Simulation summary

GGA-PBEsol run on Ba2S3 [I41md], +3% strain applied along the [001] axis finished: calculated smallest direct gap = 1.513 eV
LAK run on MgLaScO4 [I4mm], at 4 GPa finished: calculated smallest direct gap = 3.505 eV
LDA run on B2CS [R3m] finished: calculated smallest direct gap = 2.789 eV
rSCAN run on La2ScInO6 [Fm-3m], constrained to the La2ScTiO6 lattice finished: calculated smallest direct gap = 3.400 eV